Calculated properties

According to r2SCAN+D3(BJ)-ATM, a Sn substitutional on C (Sn_C) (site 2 of 2) in 4H-SiC (1 in 36) (remark: doubtful: the cell isn't fully relaxed) has a ΔE_sub of 8.66 eV. At the DFT (r2SCAN) level, a neutral N vacancy (site 3 of 3) in SrLa2P2N6 in P-1 (33-atom cell) shows a mean radial shift ⟨Δr⟩ of the defect's first neighbours (negative if inward) of -0.371 angstrom and a largest displacement of a host atom of 0.765 angstrom. According to BEEF-vdW, GeS2 in Fdd2 (remark: doubtful: it includes the strain energy of another functional's geometry) has a ΔE_f of -0.39 eV/atom. In the lab, GeS2 (phase not stated) shows a formation enthalpy of -125.4 kJ/mol (298 K). According to r2SCAN+rVV10, Sn5Ge9 in Imm2 has a density of states within about 0.4 eV of the Fermi energy of 0.069 states/eV per atom. At the MS-B86bl level, Zn substituting for Mg in Ca2Mg3Pd in R-3m (16.7% Zn) shows a density of states within about 0.4 eV of the Fermi energy of 0.589 states/eV per atom. At the GAM level, a neutral vacancy on the F sublattice (V_F) in a sheet of Sc2CF2 (35-atom cell) shows a maximum atom-resolved spin moment of 0.086 μ_B. According to hybrid DFT (HSE06), a Ga substitutional on Zn (Ga_Zn) (site 2 of 3) in In3Zn4Sr2Ge in C222 (1 in 12) has a ΔE_sub of -0.27 eV. According to DFT-PBEsol, a neutral vacancy on the Cu sublattice (V_Cu) (site 1 of 4) in In3Cu8Mg in P3m1 (36-atom cell) has a density of states within about 0.4 eV of the Fermi energy of 0.296 states/eV per atom.